Computed values

Formula  Space group  Method  Plasma frequency [eV]  Rms Fermi velocity [×10⁵ m/s]  Resistivity times mean free path [×10⁻¹⁶ Ω m²]  Lowest plasma frequency [eV]  Highest plasma frequency [eV]  Resistivity times mean free path along best axis [×10⁻¹⁶ Ω m²]
Ni1 Ru1 Ti2  P4/mmm  r²SCAN  3.22  3.26  18.5  2.91  3.77  13.7
Cd2 Li4 Sn1  R$\bar{3}$m  r²SCAN  5.01  9.04  18.4  3.80  5.52  15.3